r2SCAN run on HfZrNiP (space group #11) finished: ε_2^inter(3 eV) = 14, ε_2^inter(5 eV) = 11
r2SCAN run on Mg2Pd2Pt4P (space group #139) finished: ε_2^inter(3 eV) = 9.9, ε_2^inter(5 eV) = 6.2